Calculated properties

Crystal, Space group, Case, Theory, Remark, Radial distance R of the 2 nearest C atoms from K [Å], k_stretch(K–C) for the 2 nearest C atoms [eV/Å²], K–C distance (3rd nearest C atom) [Å], K–C stretching force constant for the 3rd nearest C atom [eV/Å²], K–C distance (4th nearest C atom) [Å], Spring constant along the line from potassium to the 4th closest carbon atom [eV/Å²]
4H-SiC, P6₃mc, "K dopant on a Si site, 4H polytype, quasi-cubic (k) Si site, charge +1, 2 unpaired electrons", PBEsol, "from a small supercell, whose images affect the defect strongly", 2.33, 5.9, 2.33, 5.4, 2.38, 5.0